Calculated properties

With r2SCAN, we obtain for the (211) surface of NiAl2 [Fm-3m] (no spin) a work function of 4.20 eV. Calculations on Sc8C2N3 [C2/m, #12] with PBEsol yield a volume of 14.5 Å³ per atom. With r2SCAN, we obtain for W2FeB2 [Immm] (remark: the magnetic order is undecided) a magnetic moment of 0.00 μB per atom. With r2SCAN, we obtain for Ni2LaP2 [I4/mmm, #139] a formation energy of -1.05 eV per atom.